Computed values

r²SCAN+rVV10 run on Ga2PSb (P3m1) finished: density of states within about 0.4 eV of the Fermi energy = 0.045 states/eV per atom
DFT (r2SCAN) run on Sr3CuFe2O6 (P4/mmm), point defect V_Sr (q = 0) (site 2 of 2), pure-element reservoirs, 48-atom supercell (remark: doubtful: it includes the strain energy of another functional's geometry) finished: defect formation enthalpy ΔHf = 5.17 eV